{"compound": "Co3Ni2Cu2", "space_group": "R3m", "system": "at 3 GPa", "method": "r²SCAN", "change in volume [%]": -1.478}
{"compound": "Bi5SbS4Te5", "space_group": "P3m1", "system": "+2% biaxial strain in the (0001) plane", "method": "SG4", "calculated smallest direct gap [eV]": 0.212}
{"compound": "C12Br8N4S2", "space_group": "C2/m", "system": "on the lattice of C12Cl8N4S2", "method": "r2SCAN+D3(BJ)", "mean distance to the nearest neighbour [Å]": 1.550, "mean distance from the Br site to its first shell of neighbours [Å]": 1.871}
{"compound": "Hg3Mg5S7Se", "space_group": "P3m1", "system": "+1% biaxial strain in the (0001) plane", "method": "rSCAN", "calculated band gap [eV]": 0.9}